DFT results

Formula, Symmetry, Case, Method, Remark, Result
CO2, Pnma, -, r2SCAN+D3(BJ), -, directional harmonic mean hole mass ⟨1/mh*⟩⁻¹ 3.674 m0
SnMnTlKI6, R3, -, TASK, -, directional harmonic mean hole mass ⟨1/mh*⟩⁻¹ 0.516 m0; maximum site-projected spin moment 4.530 Bohr magnetons
C7H9NO2Se, P1, with the lattice vectors of C7H9NO2S, rVV10, doubtful: the cell isn't fully relaxed, directional harmonic mean hole mass ⟨1/mh*⟩⁻¹ 3.325 m0
C28H18P6, P-1, -, r2SCAN+D3(BJ), doubtful, directional harmonic mean hole mass ⟨1/mh*⟩⁻¹ 0.597 m0
Ba2LaAcO4Cl2, Amm2, -, r2SCAN+rVV10, doubtful, directional harmonic mean hole mass ⟨1/mh*⟩⁻¹ 3.293 m0
Zr2Pt2GaBi, I-42d, +2% biaxial strain in the (110) plane, r2SCAN+D3(BJ)-ATM, -, directional harmonic mean hole mass ⟨1/mh*⟩⁻¹ 0.396 m0; energy difference ΔE with respect to the unstrained lattice 11.74 meV/atom; average in-plane stress (tensile positive) 4.289 GPa
tetragonal GaAgS2, -, -, DFT (LDA), -, directional harmonic mean hole mass ⟨1/mh*⟩⁻¹ 0.305 m0
C7H8N4Te, P21, biaxially strained by -1% in the (010) plane, rVV10, doubtful, directional harmonic mean hole mass ⟨1/mh*⟩⁻¹ 3.912 m0
C6H6BFO2, P21/c, biaxially strained by +2% in the (010) plane, DFT-r2SCAN, doubtful, directional harmonic mean hole mass ⟨1/mh*⟩⁻¹ 3.879 m0
Sn2ZrO6, P-31m, -, mBJ, doubtful, directional harmonic mean hole mass ⟨1/mh*⟩⁻¹ 1.944 m0
Pb4SSe2Te, I-42m, -, DFT-r2SCAN, doubtful, directional harmonic mean hole mass ⟨1/mh*⟩⁻¹ 0.574 m0
Al2Ca2O5, Immm, -, DFT-PBEsol, doubtful, directional harmonic mean hole mass ⟨1/mh*⟩⁻¹ 1.522 m0
W2ZnLa2Sr2O12, R-3, -, DFT-r2SCAN, doubtful, directional harmonic mean hole mass ⟨1/mh*⟩⁻¹ 1.706 m0
C4H7BrINTe2, Cc, under 6 GPa pressure, MS-B86bl, -, directional harmonic mean hole mass ⟨1/mh*⟩⁻¹ 1.796 m0
Zr4Rh4SbAs3, P-43m, -0.75% uniaxial strain along [001], OFR2, -, directional harmonic mean hole mass ⟨1/mh*⟩⁻¹ 0.386 m0
La2Cs2TeSe3, P3m1, biaxially strained by +3% in the (11-20) plane, DFT-PBEsol, -, directional harmonic mean hole mass ⟨1/mh*⟩⁻¹ 0.674 m0; energy difference ΔE with respect to the unstrained lattice 11.64 meV/atom; average in-plane stress (tensile positive) 1.694 GPa
SnPbS2, Amm2, -, rVV10, -, directional harmonic mean hole mass ⟨1/mh*⟩⁻¹ 0.214 m0
AgNaIn2Te4, I-42m, -, MS2, -, directional harmonic mean hole mass ⟨1/mh*⟩⁻¹ 0.275 m0
C12H8AgN5O3, C2, -, r2SCAN+D3(BJ), -, directional harmonic mean hole mass ⟨1/mh*⟩⁻¹ 3.980 m0
HgF, I4/mmm, -, r2SCAN+rVV10, -, directional harmonic mean hole mass ⟨1/mh*⟩⁻¹ 3.338 m0
ScO2, C2/m, "(001)-plane biaxial strain: +2.4%, cell clamped out of plane", r2SCAN+D3(BJ), -, directional harmonic mean hole mass ⟨1/mh*⟩⁻¹ 1.903 m0; energy difference ΔE with respect to the unstrained lattice 16.24 meV/atom; average in-plane stress (tensile positive) 9.764 GPa
BeTe, F-43m, -, mBJ, -, directional harmonic mean hole mass ⟨1/mh*⟩⁻¹ 0.326 m0
Zn3Cd2SSe4, R3m, -, PBEsol+D3(BJ), -, directional harmonic mean hole mass ⟨1/mh*⟩⁻¹ 0.312 m0
Cd4GeSiO8, P2/m, -, GLLB-SC, doubtful, directional harmonic mean hole mass ⟨1/mh*⟩⁻¹ 2.099 m0
CuAu-ordered GaInP2, -, biaxially strained by +2.4% in the (001) plane, mBJ, -, directional harmonic mean hole mass ⟨1/mh*⟩⁻¹ 0.337 m0
SnAg2Cl6, R-3, -, rev-vdW-DF2, doubtful, directional harmonic mean hole mass ⟨1/mh*⟩⁻¹ 2.020 m0
Al6N5P, R3, -, DFT-r2SCAN, -, directional harmonic mean hole mass ⟨1/mh*⟩⁻¹ 0.912 m0; modulus of rigidity (Hill average) 104.8 GPa; E_Hill 262.4 GPa; C11 337.0 GPa; C12 121.3 GPa
C2H9N11O8, C2/c, under 1.5 GPa pressure, rVV10, doubtful: two programs disagree under rVV10, directional harmonic mean hole mass ⟨1/mh*⟩⁻¹ 4.339 m0
PdS5, C2/m, -, WC, doubtful: the gap is so narrow that the bands may be inverted, directional harmonic mean hole mass ⟨1/mh*⟩⁻¹ 0.199 m0
Bi4Sc2Ba3, C2/m, "(100)-plane biaxial strain: +1.5%, cell clamped out of plane", DFT-r2SCAN, -, directional harmonic mean hole mass ⟨1/mh*⟩⁻¹ 0.542 m0; energy difference ΔE with respect to the unstrained lattice 2.535 meV/atom; average in-plane stress (tensile positive) 0.788 GPa
C2I4O2Pt2, C2/c, "(001)-plane biaxial strain: -2.25%, cell clamped out of plane", DFT-r2SCAN, doubtful, directional harmonic mean hole mass ⟨1/mh*⟩⁻¹ 2.047 m0
MgZn6S6Se, R3m, +1% biaxial strain in the (0001) plane, DFT-PBEsol, -, directional harmonic mean hole mass ⟨1/mh*⟩⁻¹ 0.422 m0; energy difference ΔE with respect to the unstrained lattice 1.592 meV/atom; average in-plane stress (tensile positive) 1.404 GPa